We ran DFT-PBE on the (100) face of InN2Sc (C2/m, monoclinic) (6.8 Å thick film) and found that its electron affinity χ is 2.6 eV.

When AsO5Ta (Pnma, orthorhombic) is calculated with SevenNet-0+D3(BJ) (machine-learned potential), the mean atomic volume is 16 Å^3/atom.